Calculated properties

* silver indium diselenide (R-3m): r²SCAN total magnetic moment per atom 0.00 μB per atom
* Al3CrO4(OH)4 (R3m): r2SCAN+rVV10 total magnetic moment per atom 0.00 μB per atom
* Mg2CdAsN (P4/mmm): r²SCAN total magnetic moment per atom 0.00 μB per atom
* FeOCl-type zirconium chloronitride: r2SCAN+rVV10 total magnetic moment per atom 0.00 μB per atom
* Mg2P2Se6 (R-3): HSE06+D3 total magnetic moment per atom 0.00 μB per atom
* thulium telluride TmTe2 (P4/nmm): r2SCAN+rVV10 (remark: 4f moments left out) total magnetic moment per atom 0.00 μB per atom
* K2TaMo5S6 (Pm): r2SCAN+rVV10 total magnetic moment per atom 0.00 μB per atom
* lanthanum ruthenium nitride La3RuN (Pnma): r²SCAN total magnetic moment per atom 0.00 μB per atom
* Rb2InBrCl2 (Immm): optB86b-vdW total magnetic moment per atom 0.00 μB per atom
* AgAlO2 (I-42d): r²SCAN total magnetic moment per atom 0.00 μB per atom
* cesium copper magnesium sulfide CsCuMgS2 (I-4m2): r2SCAN+rVV10 total magnetic moment per atom 0.00 μB per atom
* AgHg4 intermetallic (Im-3m): r²SCAN total magnetic moment per atom 0.00 μB per atom
* Sn4AsSe3 (R-3m): r²SCAN total magnetic moment per atom 0.00 μB per atom
* LiOH·H2O (C2/m): r2SCAN+D4 total magnetic moment per atom 0.00 μB per atom
* tantalum cadmium lead antimonide TaCdPbSb (P4/nmm): r²SCAN total magnetic moment per atom 0.00 μB per atom
* lead phosphide PbP (I4mm): r²SCAN total magnetic moment per atom 0.00 μB per atom
* cadmium diarsenide (Pna21): r2SCAN+D4 total magnetic moment per atom 0.00 μB per atom
* LiMgAsO4 (Pnma): r2SCAN+rVV10 total magnetic moment per atom 0.00 μB per atom
* 1T-TaS2 (P-3m1): r²SCAN total magnetic moment per atom 0.00 μB per atom
* K2Rh4P3 (I4/mmm): r²SCAN total magnetic moment per atom 0.00 μB per atom
* sodium lithium calcium phosphide Na2Li2CaP2 (R-3m): r²SCAN total magnetic moment per atom 0.00 μB per atom
* zirconium nitride fluoride (R-3m): r²SCAN total magnetic moment per atom 0.00 μB per atom
* lithium yttrium fluoride (P4/nbm): r²SCAN total magnetic moment per atom 0.00 μB per atom
* CuSi3P4 (Pmm2): r²SCAN total magnetic moment per atom 0.00 μB per atom